Computed values

Crystal; Space group; Theory; Remark; Mixing enthalpy with respect to C2 ZrTi3Pd4In2Sb2 and C2 HfTi3Pd4In2Sb2 [meV atom⁻¹]
HfZrTi6Pd8In4Sb4; C2; r2SCAN+SOC; doubtful: it includes the strain energy of another functional's geometry; -0.001